Calculations on CuNi2PdSc4 in R-3m with HSE06 yield a lowest zone-center optical phonon frequency (negative if imaginary) of 67.49 cm^-1.
With r²SCAN+rVV10, we obtain for Ba4OS3 in C2/m an atomic volume of 28.9 Å³ per atom.
Calculations on MnSiY in P4/nmm with rVV10 yield an average DOS within approximately ±0.2 eV of the Fermi level of 0.785 states/eV per atom, a near-EF spin polarization of -40.73 % and a highest spin magnetic moment among all atomic sites of 1.997 Bohr magnetons.
With LDA, we obtain for B6Hf2Ti in P6/mmm (same cell size and shape as ScHf2B6) an average DOS within approximately ±0.2 eV of the Fermi level of 0.122 states/eV per atom.
Calculations on Ca2ZnO3 in Pnma with HSE06 yield a lowest zone-center optical phonon frequency (negative if imaginary) of 75.67 cm^-1.
Calculations on C3NbTa5 in P3m1 with HSE06 (remark: doubtful: it includes the strain energy of another functional's geometry) yield a formation energy per atom of -0.77 eV per atom.
Calculations on Ga2Pd in Fm-3m with PBEsol yield an elastic stiffness constant C44 of 24.18 GPa, a ν (Hill average) of 0.419, a longitudinal wave velocity of the polycrystalline aggregate of 4.098 km s⁻¹, a vt (polycrystal) of 1.533 km s⁻¹ and a Debye characteristic temperature from elastic data of 201.0 K.
With r2SCAN, we obtain for AlLuMgY in F-43m a formation energy per atom of -0.30 eV per atom.
With MACE-MPA-0+D3(BJ) (machine-learned potential), we obtain for Al3GaMg2O8 in R-3m a vt (polycrystal) of 4.825 km s⁻¹ and a Debye characteristic temperature from elastic data of 749.8 K.
With PBEsol+SOC, we obtain for Fe6NiPdPt4 in I4/mmm a calculated band gap of 0.00 eV.
With r2SCAN, we obtain for Al2In2N7Sc3 in R-3m (biaxial ε∥ = +1%, (0001) plane) (remark: without LO-TO splitting) a highest optical phonon frequency at Γ of 699 cm^-1.
With PBEsol, we obtain for HKPd2 in Fd-3m a longitudinal wave velocity of the polycrystalline aggregate of 3.940 km s⁻¹, a vt (polycrystal) of 1.782 km s⁻¹ and a Debye characteristic temperature from elastic data of 233.9 K.
Calculations on CdHgSTe in Cm with r2SCAN yield a calculated band gap of 0.21 eV.
Calculations on A15 GeNb3 in Pm-3n (uniaxial strain ε = -1.5% along [001]) with OFR2 yield an average DOS within approximately ±0.2 eV of the Fermi level of 1.312 states/eV per atom, a strain energy of 0.661 meV atom⁻¹ and a uniaxial tensile stress (negative in compression) of -3.159 GPa.
With HSE06, we obtain for Pd3Al in Pm-3m an atomic volume of 14.5 Å³ per atom.
Calculations on Nb3O8W in Pm-3m (uniaxial [111] strain of +2.4%, laterally clamped) with LDA yield a calculated band gap of 0.00 eV.